Simulation summary

Formula; Space group; Functional; Result
HfFeAl5; P4/mmm; MACE-MPA-0 (machine-learned potential); "arithmetic mean of the Voigt and Reuss shear moduli 89.53 GPa; isotropic Young's modulus in the Voigt–Reuss–Hill (VRH) scheme 221.2 GPa; C11 232.1 GPa; C12 69.60 GPa; C13 96.98 GPa; C33 271.4 GPa"
Ni6Cu5Al; Immm; EAM (force field); "arithmetic mean of the Voigt and Reuss shear moduli 60.77 GPa; isotropic Young's modulus in the Voigt–Reuss–Hill (VRH) scheme 156.8 GPa; isotropic Poisson ratio (VRH) 0.290; longitudinal sound velocity vl (polycrystalline) 4.971 km s⁻¹; transverse elastic wave velocity in the polycrystal 2.703 km s⁻¹; Debye temperature (elastic) 396.7 K"
TaCrIrNi; Pmmm; PET-OMat-S (machine-learned potential); "arithmetic mean of the Voigt and Reuss shear moduli 109.3 GPa; isotropic Young's modulus in the Voigt–Reuss–Hill (VRH) scheme 281.1 GPa; isotropic Poisson ratio (VRH) 0.286; longitudinal sound velocity vl (polycrystalline) 4.998 km s⁻¹; transverse elastic wave velocity in the polycrystal 2.735 km s⁻¹; Debye temperature (elastic) 379.0 K"
BaPbGe2O6; Fm-3m; DFT-PBEsol; "arithmetic mean of the Voigt and Reuss shear moduli 114.0 GPa; isotropic Young's modulus in the Voigt–Reuss–Hill (VRH) scheme 279.1 GPa; C11 272.1 GPa; C12 117.4 GPa; C44 147.7 GPa; isotropic Poisson ratio (VRH) 0.225"
Cu3NbSe4; I-42m; DFT-PBEsol; "arithmetic mean of the Voigt and Reuss shear moduli 11.64 GPa; isotropic Young's modulus in the Voigt–Reuss–Hill (VRH) scheme 33.22 GPa; C11 88.02 GPa; C12 73.23 GPa; C13 68.08 GPa"
Mn3Fe3Co2Ni2; P4mm; MEAM (force field); "arithmetic mean of the Voigt and Reuss shear moduli 58.87 GPa; isotropic Young's modulus in the Voigt–Reuss–Hill (VRH) scheme 158.8 GPa; C11 288.1 GPa; C12 88.84 GPa; C13 146.9 GPa; C33 228.6 GPa"
TaRu3; I4/mmm; MACE-MPA-0 (machine-learned potential); "arithmetic mean of the Voigt and Reuss shear moduli 113.8 GPa; isotropic Young's modulus in the Voigt–Reuss–Hill (VRH) scheme 298.2 GPa; C11 361.1 GPa; C12 198.7 GPa; C13 212.9 GPa; C33 378.8 GPa"
Zr2CoIn8; P4/mmm; PET-OMat-S (machine-learned potential); "arithmetic mean of the Voigt and Reuss shear moduli 30.58 GPa; isotropic Young's modulus in the Voigt–Reuss–Hill (VRH) scheme 80.95 GPa; C11 117.5 GPa; C12 50.38 GPa; C13 59.85 GPa; C33 113.8 GPa"
MnNi6Zn; P4/mmm; SevenNet-l3i5 (machine-learned potential); "arithmetic mean of the Voigt and Reuss shear moduli 70.99 GPa; isotropic Young's modulus in the Voigt–Reuss–Hill (VRH) scheme 186.5 GPa; C11 279.1 GPa; C12 77.73 GPa; C13 138.1 GPa; C33 233.9 GPa"
HfMoSn2S8; C2/m; PET-OMAD-S (machine-learned potential); "arithmetic mean of the Voigt and Reuss shear moduli 21.49 GPa; isotropic Young's modulus in the Voigt–Reuss–Hill (VRH) scheme 52.96 GPa; isotropic Poisson ratio (VRH) 0.233; longitudinal sound velocity vl (polycrystalline) 3.596 km s⁻¹; transverse elastic wave velocity in the polycrystal 2.123 km s⁻¹; Debye temperature (elastic) 248.8 K"
W2CoPt2Ni; P4mm; MACE-MPA-0 (machine-learned potential); "arithmetic mean of the Voigt and Reuss shear moduli 119.4 GPa; isotropic Young's modulus in the Voigt–Reuss–Hill (VRH) scheme 313.3 GPa; C11 452.3 GPa; C12 184.2 GPa; C13 212.5 GPa; C33 379.9 GPa"
HfTi2NiSi4; Pm; MACE-MPA-0 (machine-learned potential); "arithmetic mean of the Voigt and Reuss shear moduli 52.41 GPa; isotropic Young's modulus in the Voigt–Reuss–Hill (VRH) scheme 141.2 GPa; isotropic Poisson ratio (VRH) 0.347; longitudinal sound velocity vl (polycrystalline) 5.943 km s⁻¹; transverse elastic wave velocity in the polycrystal 2.880 km s⁻¹; Debye temperature (elastic) 394.0 K"